First-principles data

Within r2SCAN, MgTiH4 (space group R-3m) is found to have a cohesive energy of 3.00 eV/atom.

GaIn2Cu3 (space group P6/mmm) was studied in r2SCAN, where its calculated band gap equals 0.00 eV.

Al3Pt2Si (space group Pn-3m) was studied in r²SCAN+rVV10, for the best-conducting or the mean polarisation, where its energy of the lowest plasmon for the best-conducting or the mean polarisation equals 2.66 eV.

Within r2SCAN, L10 AuAg (space group P4/mmm) is found to have a volume of 17.4 Å³ per atom.

CsVO5Se (space group P2_1) was studied in r2SCAN, where its calculated band gap equals 3.36 eV.

LiMgN (space group P4/nmm) was studied in r2SCAN (remark: without LO-TO splitting), where its highest zone-center phonon frequency equals 610 cm⁻¹.

Within r²SCAN, of the electrons alone, at long wavelengths, AlC2N3Te (space group Pmmn) is found to have a birefringence of 0.486 and a refractive index of 2.046.

Within HSE06, ScRbTe2 (space group R-3m) is found to have a calculated least direct gap of 2.28 eV.

sodium hexafluorobismuthate (NaBiF6) (space group R-3) was studied in r2SCAN, where its static dielectric constant equals 4.2.

Within r2SCAN, MgAgAs-type PbAuY is found to have a density of 10.43 g/cm³, an energy above competing phases of -97 meV/atom, a cohesive energy of 4.28 eV/atom and a states at Fermi level of 0.034 per eV per atom.

Within HSE06, lead metatantalate (PbTa2O6) (space group P-31m) is found to have a calculated least direct gap of 4.34 eV.

In4Pt2Li (space group P4/mmm) was studied in r2SCAN, where its phonon-limited resistivity at 300 K along the best direction equals 7.07 μΩ cm, its ratio of the highest to the lowest resistivity by direction equals 1.04, its phonon-limited resistivity at 77 K by Ziman's formula in r2SCAN equals 1.45 μΩ cm, its rise of the phonon-limited resistivity with temperature at 300 K in r2SCAN equals 0.35 % per K, its Drude lifetime of the electrons at 300 K in r2SCAN equals 11.9 fs and its plasma energy in r2SCAN equals 7.59 eV.

Within at 0 K, r²SCAN+rVV10, WMg3N4 (space group Fmm2) is found to have a largest clamped Pockels coefficient r of 6.34 pm/V, a clamped n³r in the best direction of 113.1 pm/V and a largest clamped n³r over the permittivity along the field of 6.54 pm/V.

NiHfK2As2 (space group P-4m2) was studied in r²SCAN+rVV10, where its density equals 5.41 g/cm³, its energy above competing phases equals 83 meV/atom and its cohesive energy equals 3.93 eV/atom.

Ni2CaNaO4 (space group P2/m) was studied in r2SCAN, where its volume equals 10.4 Å³ per atom.

BiPtLi2 (space group F-43m) was studied in r²SCAN, from the optical spectrum, where its plasma energy of the free electrons equals 5.84 eV.

TaLuCN (space group P4/nmm) was studied in r²SCAN+rVV10, where its density equals 13.26 g/cm³, its energy above competing phases equals 51 meV/atom, its cohesive energy equals 7.75 eV/atom and its states at Fermi level equals 0.14 per eV per atom.

BiOF (space group P213) was studied in r2SCAN, where its net magnetic moment equals 0.00 μB per atom.

Within r2SCAN, lead bromochloride (PbBrCl) (space group Pnma) is found to have a volume of 28.1 Å³ per atom.

Within r2SCAN, tellurium disulfide (TeS2) (space group P-3m1) is found to have a volume of 25.9 Å³ per atom.

Within rev-vdW-DF2, TiAsTe (space group Immm) is found to have a density of 6.87 g/cm³, an energy above competing phases of -36 meV/atom and a states at Fermi level of 0.17 per eV per atom.

lanthanum sulfide iodide (LaSI) (space group R-3m) was studied in HSE06+D3, where its calculated least direct gap equals 3.81 eV, its density equals 4.95 g/cm³ and its energy above competing phases equals 17 meV/atom. Experimentally, LaSI (orthorhombic, Pbca) has a density of 5.18 g/cm³ (X-ray density).

Hg4Te3Se (space group P-43m) (temperature: 300) was studied in scattering in proportion to the density of states in r²SCAN with spin-orbit coupling, where its Seebeck coefficient without doping at 300 K, with scattering in proportion to the density of states equals -100 μV/K.

Within phonons alone in PBEsol, at 300 K, Zr3HfSb2 (space group P-4m2) is found to have a mean free path of electrons at 300 K of 6.1 nm.

ZrAlSb (space group Pnma) was studied in PBEsol, where its net magnetic moment equals 0.00 μB per atom.

lithium cyanamide (Li2CN2) (space group I4/mmm) was studied in HSE06, where its calculated band gap equals 4.92 eV.

Within HSE06, NaCuGe4Te5 (space group I-4) is found to have a calculated band gap of 1.19 eV.

KAgCdAs4 (space group I-4m2) was studied in HSE06, where its calculated band gap equals 0.00 eV.

Within r2SCAN, RbNa3Mg4F12 (space group Cmcm) is found to have a density of 3.35 g/cm³, an energy above competing phases of 28 meV/atom and a cohesive energy of 4.56 eV/atom.

Within r²SCAN+rVV10 with independent particles and HSE06's gap, at long wavelengths, cesium dibromochloride (CsBr2Cl) (space group R3m) is found to have a long-wave birefringence by independent particles of 0.877 and a long-wave refractive index by independent particles of 1.99.

double perovskite TaScBa2O6 was studied in r²SCAN+rVV10, where its volume equals 13.8 Å³ per atom.

Lu2H3Br2 (space group R-3m) was studied in r²SCAN+rVV10, for the best-conducting or the mean polarisation, where its energy of the lowest plasmon for the best-conducting or the mean polarisation equals 1.41 eV.